Calculated properties

Crystal  System  Method  Remark  Result
t-ZrO2 (space group P42/nmc) with 6.25% Ce placed in adjacent cation planes in turn, the planes perpendicular to b of the polar phase  unstrained Zr30Ce2O64 supercell  r²SCAN+rVV10  not checked against measurements  ⟨ε_∞⟩ 5.23
pair of neutral Sr and Bi atoms in vacuum  b = 0 trajectory on the lowest electronic state found, as a function of relative translational energy  scalar-relativistic MP2  not checked against measurements  r_min at 300 eV 0.998 Å; r_min at 1000 eV 0.739 Å; r_min at 3000 eV 0.534 Å
gaseous CH2(SiCl3)2  name: bis(trichlorosilyl)methane  binary-encounter-Bethe (BEB) theory on Hartree-Fock orbitals with an ωB97M-V threshold  -  peak electron-impact total ionization cross section (TICS) 24.4 Å²
amorphous Ga-Zn oxide (Ga:Zn = 2:1)  O atom (bonded to 2 Ga and 1 Zn; 3.70 Å from the defect) at interstitial H (charge -1; as H on metal; nearest metals Ga at 1.7 Å, Ga at 1.8 Å, Ga at 3.2 Å, Ga at 3.3 Å and Ga at 3.6 Å)  HSE06 on r²SCAN geometries  such values missed their lab check; a learned potential made the glass; usually not the lowest form at this charge; includes a lasting rearrangement of the glass  oxygen-17 quadrupolar coupling C_Q 5.16 MHz
Ta((CH3)3CN)(HN(CH3)2)(N(CH3)2)N adsorbed on N-terminated ε-TaN(10-11)  -  optB88-vdW//rev-vdW-DF2  the same calculation in rev-vdW-DF2 missed its lab check  formation energy relative to Ta(s), CH4(g), NH3(g) and H2(g) 0.52 eV
bare α-Al2O3(0001)  reaction NH3 → NH2* + H* (dissociative adsorption), 1.37 nm² cell  transition-state theory on r²SCAN+rVV10  this method missed its lab check on barriers  log10 of the rate constant in s⁻¹ from the adsorbed state at 100 °C 0.6; log10 of the rate constant in s⁻¹ from the adsorbed state at 200 °C 2.8; log10 of the rate constant in s⁻¹ from the adsorbed state at 300 °C 4.3; log10 of the rate constant in s⁻¹ from the adsorbed state at 400 °C 5.4
MoCl4/CH3OH process for Mo, MoCl4(g) + 2 CH3OH(g) → Mo(s) + 2 HCHO(g) + 4 HCl(g)  -  rev-vdW-DF2  this method missed its lab check, putting depositions too far uphill  ΔE_el for the reaction 2.79 eV; reaction free energy at 200 °C with each gas at 1 bar 0.51 eV; reaction free energy at 300 °C with each gas at 1 bar 0.14 eV; reaction free energy at 400 °C with each gas at 1 bar -0.23 eV
Ni/Ni(1 ML)/Cu(100) with the overlayer pseudomorphic, single adatom  -  r²SCAN+rVV10  this method missed its lab check on metal adatoms; the added element's arrangement is assumed  E_b of the adatom relative to the free atom (negative = bound) -4.086 eV